Simulation summary

Si0.5Ge0.5(100)-(2×1) slab whose dimer atoms each carry one H, O atom (bonded to O, and to Si of the surface; one of 2 alike) of intact adsorbed O3, coverage 0.82 per nm² | PBEsol ΔSCF on r²SCAN+rVV10 geometries (remark: one random arrangement of the alloy; at best metastable, as a reacted form is lower; a bond of the surface opens; less sure, as electrons probably drifted into a level that the hole pulls down) | O 1s XPS peak position on a binding-energy scale zeroed at the adsorbate-free surface's vacuum level and calibrated with one measured line: 537.05 eV
free pair of neutral molybdenum and bismuth atoms, lowest electronic state found | scalar-relativistic r²SCAN | HOMO level at 0.9 Å separation: -4.13 eV | HOMO level at 1 Å separation: -4.19 eV | HOMO level at 1.1 Å separation: -4.17 eV | HOMO level at 1.2 Å separation: -4.11 eV | HOMO level at 1.3 Å separation: -4.08 eV | HOMO level at 1.4 Å separation: -3.55 eV
slab model of the monoclinic HfO2 (001) surface (P21/c, free-standing, 2 cation layers), with 2 H2O taken up on each face per 26 Å² cell | HSE06 on r²SCAN+rVV10 geometries (remark: not checked against measurements; sensitive to the arrangement of H; the k-mesh can miss a band edge) | ionization energy averaged over both surfaces: 7.19 eV | electron affinity E_vac − E_C (avg. of both sides): 1.12 eV | computed E_g (counting any surface states): 6.08 eV
wurtzite ZnO (space group P63mc), S on O's site next to interstitial Li, charge +1, atom: S with 4 Zn at 2.25 to 2.27 Å and 1 Li at 2.57 Å, part of the defect | HSE06 ΔSCF on r²SCAN geometries (remark: such values missed their lab check, which had only other elements) | ΔE_B(S 2p) relative to S_O (q = 0): 0.57 eV
gas-phase dissociative electron attachment e⁻ + MoCp2Cl → MoCp2 + Cl⁻ | B2GP-PLYP-D3(BJ)//ωB97X-D3(BJ) (remark: not checked against measurements) | 0 K thermochemical threshold energy: 0.13 eV
MgO (space group Fm-3m), in shear on (111) along [11-2], other stresses relaxed | r²SCAN | shear modulus G at small strain: 124 GPa
a-InGaZnO4, O atom (bonded to 1 In, 1 Ga and 1 Zn; to 1 In, 2 Ga and 1 Zn without the defect; 2.74 Å from the defect) at an O vacancy (charge +2; the missing O was bonded to 2 Ga and 1 Zn; nearest metals Zn at 1.9 Å, Ga at 2.1 Å, Ga at 2.7 Å, In at 3.6 Å and Ga at 3.8 Å) | LAK on r²SCAN geometries (remark: such values missed their lab check; a learned potential made the glass; includes a lasting rearrangement of the glass) | nuclear quadrupole coupling constant C_Q of ¹⁷O: -3.16 MHz
Sc (space group P6_3/mmc), glide on (0001) with slip vector 1/3[1-100] | LDA on r²SCAN geometries (remark: not checked against measurements) | unstable SFE with out-of-plane relaxation only: 229 mJ/m² | generalized stacking fault energy (GSFE) at the end of the slip path, relaxed only normal to the fault plane: 147 mJ/m²